Simulation summary

r2SCAN meta-GGA run on O4SbY [P-1, triclinic] finished: elastic constant (C45) = -5.5 GPa, elastic constant (C46) = -1.8 GPa, elastic constant (C56) = -13.9 GPa
r2SCAN meta-GGA run on AlCuRu2Sc4 [R-3m, rhombohedral] finished: wavelength (dip in reflectance) = 670 nm, reflectance (dip in reflectance) = 40 %